First-principles data

We ran r²SCAN on InCoTi (P-62m) and found that its plasma frequency is 1.78 eV, its rms Fermi velocity is 1.78 ×10⁵ m/s, its resistivity times mean free path is 30.2 ×10⁻¹⁶ Ω m², its lowest plasma frequency is 1.39 eV, its highest plasma frequency is 2.38 eV and its resistivity times mean free path along best axis is 17.7 ×10⁻¹⁶ Ω m².
We ran r²SCAN on CaAl (Cmcm) and found that its plasma frequency is 3.91 eV, its rms Fermi velocity is 5.00 ×10⁵ m/s, its resistivity times mean free path is 17.4 ×10⁻¹⁶ Ω m², its lowest plasma frequency is 3.06 eV, its highest plasma frequency is 4.35 eV and its resistivity times mean free path along best axis is 14.7 ×10⁻¹⁶ Ω m².
When ZnAgLa4 (P4/mmm) is calculated with r²SCAN, the plasma frequency is 3.65 eV, the rms Fermi velocity is 4.37 ×10⁵ m/s, the resistivity times mean free path is 17.1 ×10⁻¹⁶ Ω m², the lowest plasma frequency is 2.84 eV, the highest plasma frequency is 3.99 eV and the resistivity times mean free path along best axis is 14.2 ×10⁻¹⁶ Ω m².
We ran r²SCAN on Pt2CoTi (P4/mmm) and found that its plasma frequency is 2.92 eV, its rms Fermi velocity is 4.30 ×10⁵ m/s, its resistivity times mean free path is 30.4 ×10⁻¹⁶ Ω m², its lowest plasma frequency is 2.33 eV, its highest plasma frequency is 3.17 eV and its resistivity times mean free path along best axis is 24.9 ×10⁻¹⁶ Ω m².
We ran r²SCAN on Mn2Ni5Ge (Pbam) and found that its plasma frequency is 3.83 eV, its rms Fermi velocity is 4.14 ×10⁵ m/s, its resistivity times mean free path is 17.1 ×10⁻¹⁶ Ω m², its lowest plasma frequency is 3.49 eV, its highest plasma frequency is 4.24 eV and its resistivity times mean free path along best axis is 12.8 ×10⁻¹⁶ Ω m².
When LiBa4Y2Cu5O14 (Fmm2) is calculated with r²SCAN, the plasma frequency is 2.01 eV, the rms Fermi velocity is 3.25 ×10⁵ m/s, the resistivity times mean free path is 44.8 ×10⁻¹⁶ Ω m², the lowest plasma frequency is 0.21 eV, the highest plasma frequency is 3.09 eV and the resistivity times mean free path along best axis is 19.8 ×10⁻¹⁶ Ω m².
We ran r²SCAN on Pt2Rh9Ru (P4/mmm) and found that its plasma frequency is 7.05 eV, its rms Fermi velocity is 4.54 ×10⁵ m/s, its resistivity times mean free path is 4.83 ×10⁻¹⁶ Ω m², its lowest plasma frequency is 6.21 eV, its highest plasma frequency is 7.44 eV and its resistivity times mean free path along best axis is 4.41 ×10⁻¹⁶ Ω m².
When LiAu2 (Cmcm) is calculated with r²SCAN, the plasma frequency is 6.22 eV, the rms Fermi velocity is 10.5 ×10⁵ m/s, the resistivity times mean free path is 14.4 ×10⁻¹⁶ Ω m², the lowest plasma frequency is 5.04 eV, the highest plasma frequency is 7.13 eV and the resistivity times mean free path along best axis is 11.8 ×10⁻¹⁶ Ω m².